compound  space group  case  method  result
barium calcium titanium oxide BaCaTi2O6  No. 121  +3.6% biaxial strain parallel to (100), zero out-of-plane strain  HSE03  calculated Eg 3.1 eV
TiZrCaSrO6  No. 82  -  rigid-ion Morse (force field)  volume per atom 13 Å3/atom